r²SCAN+D3(BJ) gives TiSHCl [R3m, no. 160] (biaxially strained by +1.6% in the (0001) plane, cell otherwise fixed) a computed minimum direct energy gap of 1.500 eV.
HSE06 gives Pd6AuCu [P4/mmm, no. 123] (+2.4% strain along the [001] axis, no transverse cell relaxation) a density of states within about 0.2 eV of the Fermi energy of 0.776 states/eV per atom.
PBEsol predicts that CrNi2Al [P4/mmm, no. 123] has an atomic volume of 11.7 Å³ per atom.
optB86b-vdW gives Co4Pd3Ni3 [P3m1, no. 156] ([11-20] axis strained uniaxially by +2%) a computed E_gap of 0.00 eV.
LDA gives MgGa2Te4 [I422, no. 97] (at 4 gigapascals) an atomic volume of 25.9 Å³ per atom.
PBEsol gives Sr3Li4Si2 [C2/m, no. 12] a density of states within about 0.2 eV of the Fermi energy of 0.364 states/eV per atom.
PBEsol predicts that InAl5N6 [P3m1, no. 156] (biaxially strained by -3% in the (0001) plane, cell otherwise fixed) has a computed E_gap of 1.29 eV.
r2SCAN gives Ba2CoOsO6 [P4/mmm, no. 123] (P4/mmm site ordering, fraction of unlike pairs = 67%) (remark: doubtful) an atomic volume of 13.1 Å³ per atom.
PBEsol+SOC predicts that Ti2Fe3Al [P4/mmm, no. 123] has a density of states within about 0.2 eV of the Fermi energy of 0.949 states/eV per atom.
vdW-DF-C09 gives CaPbMo2O8 [I-4, no. 82] an orientationally averaged effective hole mass (harmonic average) of 2.031 m_0.
HSE06 predicts that BaNiF6 [R-3m, no. 166] ((0001) in-plane biaxial strain of +4.5%) has a computed E_gap of 4.07 eV.
TM gives Cs3WO8 [I-42m, no. 121] a density of states within about 0.4 eV of the Fermi energy of 0.389 states/eV per atom.
r2SCAN predicts that ZrTl6 [Fm-3m] (on the lattice of ZrIn6) (remark: doubtful) has a density of states within about 0.2 eV of the Fermi energy of 0.422 states/eV per atom.
PBEsol gives Ba2Sr2SnS5 [P1] a lattice parameter along the a axis of 6.099 Å, a b lattice parameter of 7.442 Å, a c-axis length of 7.485 Å, a mass density of 4.277 g/cm^3 and a mean nearest-neighbour (NN) spacing of 2.937 Å.
In the lab, SrRuO3 (Pnma) shows a band gap of 0 eV (a metal, no gap). PBEsol gives SrRuO3 [Imma] a computed E_gap of 0.00 eV.
r2SCAN gives PdAuAg2Sn6 [P2, no. 3] a lattice parameter along the a axis of 5.960 Å, a b lattice parameter of 6.528 Å, a c-axis length of 6.639 Å, a mass density of 8.720 g/cm^3, a mean nearest-neighbour (NN) spacing of 2.776 Å and a β angle of the conventional unit cell of 114.8 deg.
PBEsol gives IrCu4 [Immm, no. 71] (remark: without LO-TO splitting) a highest phonon wavenumber at q = 0 (without LO–TO splitting) of 237 cm⁻¹.
SOGGA11 gives VBr3 [C2/m, no. 12] (AFM, alternating (001) planes) a largest atomic spin magnetic moment of 1.850 Bohr magnetons.
PBEsol gives Mo2Ni [I4/mcm] (-0.8% biaxial strain in the (001) plane) an atomic volume of 13.6 Å³ per atom.
rev-vdW-DF2 gives ordered W0.25Mo0.75S1.5Se0.5 [Imm2, no. 44] (+1.8% shear deformation between [001] and [100]) an orientationally averaged effective hole mass (harmonic average) of 0.816 m_0, a strain-induced change in total energy of 1.534 meV per atom and a shear stress component of 1.475 GPa.
r2SCAN predicts that ordered Al0.8Ga0.2N [I-4, no. 82] has a S-wave velocity of the polycrystalline material of 5.746 km/s and a Debye temperature derived from elastic moduli of 864.0 K.
HSE12s gives InB4N5 [Imm2, no. 44] a strong-absorption edge at α = 10 × 10⁴ cm⁻¹ of 5.420 eV, a spectral reflectance at 589 nm of 14.48 %, a refractive index n (λ = 589 nm) of 2.228, an imaginary refractive index (589 nm) of 0.000, a refractive index n (λ = 193 nm) of 2.471 and an imaginary refractive index (193 nm) of 0.579.
SCAN+rVV10 predicts that TaAlRu [Pmma, no. 51] has a density of states within about 0.4 eV of the Fermi energy of 0.579 states/eV per atom.
PET-OMAD-S (machine-learned potential) predicts that ordered Sn0.5Ge1.5Pb3 [I-4m2, no. 119] has an atomic volume of 34.8 Å³ per atom.